{"formula": "α-quartz SiO2(0001) with a geminal silanol density of 9.7 nm⁻²", "case": "C atom (in C12H33HfN4; bonded to 3 H and C; C-C 1.51 Å) of reacted Hf(NEtMe)4 (turned into C12H33HfN4 (with H from the slab, on O)), adsorbed at a surface density of 0.70 × 10¹⁴ per cm²", "xc": "r²SCAN+rVV10", "remark": "other products may be lower", "bond length C-H [Å]": 1.09, "height above the adsorbate-free surface's top heavy atom [Å]": 3.5}
{"formula": "Si", "case": "H_i–C_i complex, charge state -1, C1 symmetry", "xc": "r²SCAN", "bond length C-H (at the defect, 64-site cell, one k-point) [Å]": 1.102, "net spin moment [μB]": 0}